Calculated properties

| crystal | space group | system | method | remark | result |
|---|---|---|---|---|---|
| clean iridium (111) surface | - | ordered monolayer of the alcohol C18H38O (R-OH → RO* + ½ H2, R = octadecyl), 3.93 molecules/nm², 1 per cell | r²SCAN+rVV10 on rev-vdW-DF2 geometries | this kind of calculation missed its lab check; such changes were mostly too negative | work function shift ΔΦ on coating -1.22 eV |
| monoclinic zirconium(IV) oxide | - | O_i, total spin moment of 1 μB in the -1 charge state and 0 μB in the -2 charge state | hybrid DFT (HSE06) | one charge is never the lowest (negative U); such barriers missed their lab check, and real ones can be far lower | Eb,n (classical, CC diagram, q = -1 before capture) 0.22 eV; Marcus-theory energy barrier to electron capture, initial charge -1 0.33 eV |
| SiH4* dissociation to SiH3* + H* on Cl/Ru(0001) with 6.9 Cl atoms/nm² | - | A = 1.02 nm² | harmonic transition-state theory on r²SCAN+rVV10//rev-vdW-DF2 | the same calculation in rev-vdW-DF2 missed its lab check on clean surfaces' barriers | log10 of the reverse rate constant in s⁻¹ at 300 °C, per site at unit coverages 8.9 |
| slab model of the monoclinic Hf0.5Zr0.5O2 (011) surface (P21/c, free-standing, 8 cation layers) | - | layered Hf/Zr ordering, 1 adsorbed NH3 per face, 38 Å² surface cell | r²SCAN+rVV10 | not checked against measurements; sensitive to the arrangement of H | relative change in interlayer spacing from the bulk value for cation layers 7 and 8 (layer 1 at the face with the higher vacuum level) -8.2 % |
| gas-phase oxidative addition TaHCp2 + HF → TaH2Cp2F | - | - | ωB97X-D3(BJ) | - | Hirshfeld partial charge on Ta in the reaction product 0.40 e |
| alpha-aluminum(III) oxide | R-3c | Si_Al–C_Al pair, charge -1, spin 1/2, about C1 symmetry, nucleus: O with 1 C at 1.41 Å and 2 Al at 1.83 to 2.10 Å, 1.41 Å from the atom with the most spin | hybrid DFT (HSE06) | - | Fermi contact hyperfine coupling a_iso of ¹⁷O -18.6 MHz; ¹⁷O dipolar hyperfine coupling T (A∥ = a_iso + 2T) -14.5 MHz; ¹⁷O NQCC -8.18 MHz; asymmetry parameter η 0.37; site spin magnetisation (Voronoi-cell integration) 0.074 electrons; atomic s spin population ρs (PAW sphere) 0.002 electrons |
| clean AlAs(110) slab | - | reaction GeH4(g) → GeH3* + H* (dissociative adsorption; GeH3 goes to the Al atom and H to the As atom) at two bonded surface atoms (bare Al and bare As), simulation cell of area 1.36 nm² | r²SCAN+rVV10 | not checked against measurements | E(pre-reaction complex) − E(surface) − E(gas-phase reactant) -0.46 eV; E(product) − E(separated reactants) -0.02 eV; ΔE from the isolated reactants to the product at the lowest-energy site found -0.83 eV |
| product complex of the gas-phase abstraction Ir(MeCp)(chd) + O → Ir(cyclo[CH2CHCHCHCHCH])(MeCp) + OH | - | triplet; chd: 1,3-cyclohexadiene | PBE0-D3(BJ)//ωB97X-D3(BJ) | not checked against measurements | relative enthalpy at 298 K (vs. separated reactants) -235.4 kJ/mol |
| amorphous indium gallium zinc oxide with an atomic ratio of In:Ga:Zn = 1:1:4 | - | O atom (bonded to 2 Ga and 1 Zn at 1.84 to 2.00 Å), pristine, quenched model 5 | LAK on r²SCAN geometries | such values missed their lab check; a learned potential made the glass | nuclear quadrupole coupling constant C_Q of ¹⁷O 4.10 MHz |
| GaAs | F-43m | As vacancy at the As core of the perfect 60° dislocation, Burgers vector 1/2⟨110⟩, line along ⟨110⟩, glide plane (111), core structure: glide set, with a 5/7 ring and a single period, one defect per 16.0 Å of line | HSE06 on r²SCAN geometries | the same calculation in r2SCAN missed its lab check in Si; includes the potential of a charged line, which depends on the cell | segregation energy to the dislocation with EF at VBM + 0.17 eV, sign chosen so that positive means attraction 2.37 eV; segregation energy to the dislocation with EF at VBM + 1.08 eV, sign chosen so that positive means attraction 2.79 eV |
| gaseous TeO(OH) | - | name: hydroxooxotellurium | G0W0@ωB97X-D3(BJ)//ωB97X-D3(BJ) | not checked against measurements | binding energy of the occupied level numbered 7 from the HOMO, degenerate sets counted once 12.6 eV; binding energy of the occupied level numbered 8 from the HOMO, degenerate sets counted once 13.0 eV; binding energy of the occupied level numbered 9 from the HOMO, degenerate sets counted once 13.8 eV; binding energy of the occupied level numbered 10 from the HOMO, degenerate sets counted once 14.0 eV; binding energy of the occupied level numbered 11 from the HOMO, degenerate sets counted once 16.5 eV; binding energy of the occupied level numbered 12 from the HOMO, degenerate sets counted once 19.8 eV |
| amorphous ternary oxide containing indium and zinc in a mole ratio of 1 to 2 | - | O atom (bonded to 2 In and 2 Zn; 2.53 Å from the defect) at an O vacancy holding one H (charge +1; as H on metal; the missing O was bonded to 2 In and 2 Zn; nearest metals Zn at 2.0 Å, In at 2.1 Å, Zn at 2.1 Å, In at 2.5 Å and Zn at 2.9 Å) | LAK on r²SCAN geometries | such values missed their lab check; a learned potential made the glass | nuclear quadrupole coupling constant C_Q of ¹⁷O -3.10 MHz |